First-principles data

With PET-OMAD-S (machine-learned potential), we obtain for ScTeS₂ (space group No. 11) (remark: doubtful: it includes the strain energy of another functional's geometry) an energy of mixing from ScTe3 and ScS3 in the Cmcm structure of -66.96 meV/atom.